Computed values

r²SCAN predicts that orthorhombic MoNbW3 (space group Fmm2, orthorhombic) has a mean atomic volume of 16.2 Å³/atom.

r2SCAN+rVV10 gives tetragonal CuGaZr4 (space group P4/mcc, tetragonal) a mean atomic volume of 19.6 Å³/atom.

GGA-PBEsol gives orthorhombic GeIrY (space group Pnma, orthorhombic) a mean atomic volume of 18.3 Å³/atom.

HSE predicts that LiCu3ZrSe4 (space group P-43m) has a mean atomic volume of 22.3 Å³/atom.

PET-MAD-S 1.6 (machine-learned potential) gives Mg3ZnCd2Se3Te3 (space group Cm) a mean atomic volume of 29.7 Å³/atom.

GGA-PBEsol predicts that Ba6In4O10TeSe (space group I4/mmm) has a mean atomic volume of 18.9 Å³/atom.

HSE06+D3 predicts that rhombohedral HfS3Se3Zr2 (space group R3, rhombohedral) has a mean atomic volume of 24.5 Å³/atom.

r2SCAN+rVV10 predicts that Nb4MoNi (space group P4/mmm) has a mean atomic volume of 16.2 Å³/atom.